Computed values

tetragonal PtS in P42/mmc, Ca_Pt defect, site fraction 1/16 by r²SCAN → substitutional energy -2.39 eV
rhombohedral Cr2AlC in R3m, substitutional vanadium impurity at the Cr site (site 2 of 2), site fraction 1/14 by vdW-DF-cx (remark: doubtful: it includes the strain energy of another functional's geometry) → substitutional energy -0.70 eV
gamma-Nb4N3 in I4/mmm, Al_Nb defect (5-fold site), site fraction 1/20 by SevenNet-0 (machine-learned potential) → substitutional energy 0.49 eV
monoclinic In4Ga4As7Sb in Pm, Mg_In defect (site 4 of 4), site fraction 1/8 by r2SCAN+SOC (remark: doubtful: it includes the strain energy of another functional's geometry) → substitutional energy -0.10 eV
orthorhombic Si2GeSn in Fmm2, Co_Si defect, site fraction 1/16 by r2SCAN+rVV10 (remark: doubtful) → substitutional energy 1.31 eV
Cs2Na3LiAs2 in Pm, K substituting for Na (next to 3 As, 1 Li and 2 Na), 1 in 12 by r²SCAN → substitutional energy 0.27 eV
trigonal Ti3NiS6 in P-31c, Co_Ni defect, site fraction 1/4 by HSE → substitutional energy 0.36 eV
Co3Zn2Ge2 in R-3m, Rh substituting for Co (11-fold site), 1 in 12 by r²SCAN → substitutional energy -0.81 eV
coesite (SiO2) in C2/c, Ir substituting for Si (site 2 of 2), 1 in 8 by r²SCAN → substitutional energy 10.20 eV
hexagonal CdTe, Sn_Te defect, site fraction 1/18 by PBEsol+D3(BJ) (remark: doubtful: it includes the strain energy of another functional's geometry) → substitutional energy 2.61 eV
rock-salt NbC in Fm-3m, In substituting for Nb, 1 in 16 by HSE → substitutional energy 5.68 eV
LaAlGeO5 in C2/c, F substituting for O (3-fold site), 1 in 20 by GGA-PBEsol → substitutional energy 1.04 eV
InGaAl3N5 in Cm, Zn substituting for Al (site 2 of 3), 1 in 9 by vdW-DF2 (remark: doubtful: it includes the strain energy of another functional's geometry) → substitutional energy 4.44 eV
A15 Mo3Si in Pm-3n, W substituting for Mo, 1 in 24 by PET-MAD-S 1.6 (machine-learned potential) → substitutional energy 0.39 eV
tetragonal Ti2GeO6 in P42/mnm, Bi_Ti defect, site fraction 1/8 by HSE (remark: doubtful: it includes the strain energy of another functional's geometry) → substitutional energy 8.39 eV
tetragonal Ti2TaNbC4 in I4/mmm, Si_C defect (next to 2 Nb, 2 Ta and 2 Ti), site fraction 1/16 by GGA-PBEsol → substitutional energy 3.74 eV